DFT results

At the MS-PBEl level, Be3CdS4 [P-43m] shows a formation energy of -0.87 eV/atom.

At the PET-OMAD-S (machine-learned potential) level, Ag4Cu3Al [I4/mmm] shows a formation energy of 0.01 eV/atom.

At the DFT-LDA level, Ga8Se5S3 [P3m1] (remark: doubtful: it includes the strain energy of another functional's geometry) shows a formation energy of -0.60 eV/atom.

At the rSCAN level, Au7Ge [Fm-3m] shows a formation energy of 0.08 eV/atom.

At the DFT (r2SCAN) level, U2NiCdSn2 [P-6m2] (remark: doubtful) shows a formation energy of -0.12 eV/atom.

According to N12, Bi3CuSiSe7 [P63] (remark: doubtful: it includes the strain energy of another functional's geometry) has a formation energy of -0.32 eV/atom.

At the MACE-MPA-0 (machine-learned potential) level, Sc6O [P-31m] shows a formation energy of -0.88 eV/atom.

At the DFT (PBEsol) level, zinc(II) selenide (ZnSe) [P63/mmc] shows a formation energy of -0.40 eV/atom. Experimentally, ZnSe (cubic, F-43m) has a formation enthalpy of -168 kJ/mol.

At the DFT-LDA level, Mo4ReS6Te4 [R3m] (remark: doubtful: it includes the strain energy of another functional's geometry) shows a formation energy of -0.62 eV/atom.

According to SevenNet-l3i5 (machine-learned potential), Ti3SnC [Pm-3m] has a formation energy of -0.72 eV/atom.

According to MACE-MPA-0 (machine-learned potential), ScMnPt2 [P4/mmm] has a formation energy of -0.87 eV/atom.

According to PET-OMAD-S+D3(BJ) (machine-learned potential), CuScSe2 [P3m1] has a formation energy of -1.09 eV/atom.

At the SevenNet-l3i5 (machine-learned potential) level, CsTlTcFCl5 [P42mc] shows a formation energy of -1.36 eV/atom.

According to PET-OMAD-S (machine-learned potential), ordered Ba3As1.5P0.5 [Cm] has a formation energy of -1.04 eV/atom.

According to DFT (PBEsol), MgCoFe2B [P4/mmm] has a formation energy of 0.00 eV/atom.

At the r2SCAN+SOC level, TaPt3 [Fm-3m] shows a formation energy of -0.44 eV/atom.

At the MACE-MPA-0 (machine-learned potential) level, TlSe-type InGaSe2 [I4/mcm] (started as I4cm) shows a formation energy of -0.52 eV/atom.

At the DFT-LDA level, MnFe5Pt2 [I4/mmm] (remark: doubtful: it includes the strain energy of another functional's geometry) shows a formation energy of 0.06 eV/atom.

According to SCAN, CaRuO4 [I41/amd] (remark: doubtful: it includes the strain energy of another functional's geometry) has a formation energy of -1.73 eV/atom.

At the TM level, ordered BaIr2In1.5Ga0.5 [P-4m2] shows a formation energy of -0.17 eV/atom.

According to PET-OMAD-S (machine-learned potential), TiSSe [I212121] has a formation energy of -0.92 eV/atom.

At the hybrid DFT (HSE06) level, Pb2Ca2SbBiSe [I4mm] shows a formation energy of -0.65 eV/atom.

According to rVV10, ReW3S4Se4 [Imm2] has a formation energy of -0.57 eV/atom.

According to PET-OMat-S (machine-learned potential), AlGaS2Se [Cm] has a formation energy of -0.80 eV/atom.